| Compound | Symmetry | System | Method | Remark | Result |
|---|---|---|---|---|---|
| GaAs (F-43m) with Ca on 6.25% of the Ga sites (1.4×10²¹ cm⁻³) | - | periodic array of neutral dopants, at the undoped r2SCAN lattice, no spin-orbit coupling | LAK on r2SCAN geometries | the same calculation in HSE06 missed its lab check | theoretical band gap change of the undoped host at the same hole concentration in a jellium background 0.001 eV; optical gap widening in a charged cell of the undoped host with as many holes and a uniform negative background 0.626 eV; optical effective mass m*<sub>opt</sub> of the dopant-free host with as many holes and a uniform neutralizing background 0.456 m_e; unscreened plasmon energy of the undoped host at matched hole density in a homogeneous neutralizing background 2.04 eV |
| F-covered Ir(100) at a coverage of 20.4 F atoms/nm², starting from the clean surface | - | 1.18 nm² surface cell | r2SCAN+rVV10 | a rebuilt layer, which a real surface needn't reach | ⟨q<sub>Bader</sub>⟩, added F, CN_Ir = 2 -0.55 e; d_F-Ir (avg.), added F bound to 2 Ir 2.069 Å |
| α-cristobalite SiO<sub>2</sub>(101) with a single-silanol density of 4.9 nm⁻² | - | reaction Y-O-H* + InMe3 → Y-O-InMe2* + CH4 (next cycle's ligand exchange; following O-H* + YCp3 → O-Y(C5H5)2* + CpH and then O-Y(C5H5)2* + H2O → O-Y(C5H5)(OH)* + CpH and then O-Y(C5H5)(OH)* + H2O → O-Y(OH)2* + CpH; the grafted Y is bonded to three O and one OH of the surface), 1.63 nm² supercell | HSE06-D3(BJ)//r2SCAN+rVV10 | r2SCAN+rVV10 missed its lab check on barriers; a surface group had already gained or lost an atom, unlike in the equation; the reference surface relaxed to a lower form; the starting fragment isn't quite the equation's | activation energy from the adsorbed state 1.26 eV; TS energy relative to isolated reactants 0.06 eV; reverse activation energy relative to the adsorbed products 1.18 eV |
| HfZrO<sub>4</sub> | Pc, No. 7 | Si–Ta defect pair (SiHf–TaHf), polar orthorhombic phase, Hf and Zr in alternate (001) planes, charge 0, spin 1/2, about C1 symmetry, nucleus: Zr with 7 O at 2.06 to 2.26 Å, 3.35 Å from the atom with the most spin | PBEsol on HSE06 geometries | hardly checked against measurements for such a metal; this charge is never the stable one; the isotropic part lacks core polarization | ⁹¹Zr anisotropic hyperfine coupling constant b (A∥ = a + 2b) -1.21 MHz |
| C_2O≡Si• near the interface of SiO<sub>2</sub> on 3C-SiC(001) | - | 0.8 Å into the 3C-SiC from interface 1 | HSE06 hybrid DFT | one site in one model | total spin magnetic moment (q = 0) 1 μ_B; distance from the Si atom to its nearest bonded neighbor, O, in the 0 charge state 1.621 Å; partial charge of the silicon atom from intrinsic atomic orbitals, charge state 0 1.02 e; highest Hirshfeld atomic spin density, on Si, q = 0 0.51 μ_B |
| aqueous-phase hydrolysis of the Zr-O linkage by water in the ZrF<sub>3</sub>-OZr(OH)<sub>3</sub> cluster representing ZrO<sub>2</sub> | - | +3 explicit H2O, pure H2O, hydrolysis | ωB97M-V/C-PCM//B3LYP-D4 | this method missed its lab check; the metal has fewer neighbors than in many solids, so may react far more easily than its film; the metal may hold too few waters; ωB97M-V's barriers on metals are below measured ones; forms with a further bridge, which can be much lower, were left out | activation free energy at 25 °C (largest rise from the reactants or any earlier minimum) 61.6 kJ mol⁻¹; log10 of the pseudo-first-order Eyring rate constant per bond in s⁻¹ at 25 °C in pure water 2.0 |
| otherwise adsorbate-free Si(001)-(2×1) | - | reaction SnCl3* → SnCl2* + Cl* (decomposition of an adsorbed fragment; the group's Cl moves to a surface Si atom that is three or more bonds from its site, and its Sn atom bonds to a surface Si atom that is three or more bonds from its site) at neighbouring atoms of two dimers in one row (Si-SnCl3 and Si-Cl), 2.36 nm² supercell | HSE06-D3(BJ)//r2SCAN+rVV10 | a state with two lone dangling bonds may have a lower, spin-polarized form; its k-points omit Γ, so the gap may be too wide; the surface rearranged as it relaxed | theoretical energy gap of the thin slab including surface states with the products bound to the surface 1.04 eV |
| α-quartz GeO<sub>2</sub> | - | oxygen divacancy (VO–VO), charge 0, atom: Ge with 3 O at 1.77 Å and 1 Ge at 2.49 Å, 1.5 Å from the defect | HSE06 ΔSCF on r2SCAN geometries | such values missed their lab check | Ge 2p core-electron binding energy shift (ΔCEBE) relative to the pristine lattice -0.29 eV |